Calculated properties

With PBEsol, we obtain for Ir₂Rh [#71] (remark: without LO-TO splitting) a highest zone-center phonon frequency of 198 cm⁻¹.
With r²SCAN, we obtain for NaLa₂TaS₄O₂ [#1] (remark: without LO-TO splitting) a highest zone-center phonon frequency of 647 cm⁻¹.
Calculations on Hg₂ZnSe₃ [#156] with PBEsol (remark: without LO-TO splitting) yield a highest zone-center phonon frequency of 213 cm⁻¹.
With r²SCAN, we obtain for zinc metagermanate (ZnGeO₃) [#38] (uniaxial strain ∥ [010]: +2.4%) (remark: without LO-TO splitting) a highest zone-center phonon frequency of 819 cm⁻¹.
Calculations on RhCo₂Sn [#123] with MACE-MPA-0 (machine-learned potential) (remark: without LO-TO splitting) yield a highest zone-center phonon frequency of 209 cm⁻¹.
Calculations on Ti₂VGe₆ [#21] with PET-MAD-S 1.6 (machine-learned potential) (remark: without LO-TO splitting) yield a highest zone-center phonon frequency of 292 cm⁻¹.
Calculations on Ti₂Se [#194] (with the lattice vectors of Hf₂Se) with r²SCAN (remark: without LO-TO splitting) yield a highest zone-center phonon frequency of 242 cm⁻¹.
With PBEsol, we obtain for LiAg₃I₄ [#121] (+3% biaxial strain in (001), no Poisson relaxation) (remark: without LO-TO splitting) a highest zone-center phonon frequency of 230 cm⁻¹.
With PBEsol, we obtain for Ca3TaO4 [P2/c] (remark: without LO-TO splitting) a highest zone-center phonon frequency of 477 cm⁻¹.
Calculations on Ir₂PtNi [#119] (+1.5% biaxial strain in (001), no Poisson relaxation) with PBEsol (remark: without LO-TO splitting) yield a highest zone-center phonon frequency of 211 cm⁻¹.
Calculations on Cs₂MgGeCl₆ [#225] with PET-MAD-S 1.6 (machine-learned potential) (remark: without LO-TO splitting) yield a highest zone-center phonon frequency of 276 cm⁻¹.
Calculations on Tl₂PdCl₃Br [#38] (uniaxial strain ∥ [001]: -1.6%) with r²SCAN (remark: without LO-TO splitting) yield a highest zone-center phonon frequency of 314 cm⁻¹.
Calculations on TiMo₂Si₂C₅ [#160] (biaxially strained by -2% in the (0001) plane) with PET-OMAD-S (machine-learned potential) (remark: without LO-TO splitting) yield a highest zone-center phonon frequency of 798 cm⁻¹.
Calculations on MgCd5S2Te4 [P3m1] (at 3 GPa) with HISS (remark: without LO-TO splitting) yield a highest zone-center phonon frequency of 396 cm⁻¹.
With SevenNet-0 (machine-learned potential), we obtain for Ni₂AuSi [#123] (remark: without LO-TO splitting) a highest zone-center phonon frequency of 231 cm⁻¹.
Calculations on Rb3Cd2Cl7 [I4/mmm] with HISS+SOC (remark: without LO-TO splitting) yield a highest zone-center phonon frequency of 242 cm⁻¹.